Computed values

[DFT-PBEsol] L10 PtNi (space group No. 123): lattice constant a = 2.682 Å, lattice constant c = 3.565 Å
[SevenNet-l3i5 (machine-learned potential)] Mo₆C₅ (space group No. 12) (remark: without LO-TO splitting): highest zone-center phonon frequency = 613 cm-1
[DFT (LDA)] CuPt(101̄1) surface (space group No. 166), 4.6 Å thick film: work function = 5.8 eV
[WC] VCoSi (space group Pnma) (remark: doubtful: it includes the strain energy of another functional's geometry): formation energy = -0.6 eV/atom
[DFT-PBE] GeSiC(112̄0) surface (space group No. 156), 10.0 Å thick film: mean distance to the nearest neighbour = 1.942 Å, distance between the film's outermost nuclei = 10.86 Å, shortest distance between two atoms = 1.818 Å
[PBE+D3(BJ)] PdTa₂Se₆ (space group No. 12): density of states within about 0.2 eV of the Fermi level = 0.164 states/eV per atom
[DFT-HSE06] GaIn₂Sb₃(100) surface (space group No. 44), 4.5 Å thick film: ionization energy = 5.2 eV
[PET-OMat-S (machine-learned potential)] ordered Ga₀.₅Al₀.₅N(112̄0) surface (space group No. 156), 7.9 Å thick film: surface energy = 2.0 J/m2